AuLiMg₂ (P6₃/mmc) was studied in r²SCAN, from the optical spectrum, where its plasma frequency ω_p of the free electrons equals 6.39 eV. Within r²SCAN, from the optical spectrum, Y2MgAl3 (R-3m) is found to have a plasma frequency ω_p of the free electrons of 3.94 eV. Within r²SCAN+rVV10, from the optical spectrum, Ag₂BeCl₆ (C222) is found to have a plasma frequency ω_p of the free electrons of 2.66 eV. Within PBEsol, from the optical spectrum, rhombohedral perovskite CuLaO₃ (wavelength: 633, thickness: 10) is found to have a plasma frequency ω_p of the free electrons of 4.02 eV. Within r²SCAN, from the optical spectrum, NbRhB (Pnma) is found to have a plasma frequency ω_p of the free electrons of 4.13 eV. ordered TaSe₁.₅S₁.₅ (Pm) was studied in r²SCAN, from the optical spectrum, where its plasma frequency ω_p of the free electrons equals 4.88 eV. HfInPd₂ (Fm-3m) was studied in r²SCAN, from the optical spectrum, where its plasma frequency ω_p of the free electrons equals 4.59 eV. BCaOs (P4/nmm) (wavelength: 1000, thickness: 10) was studied in r²SCAN, from the optical spectrum, where its plasma frequency ω_p of the free electrons equals 3.85 eV.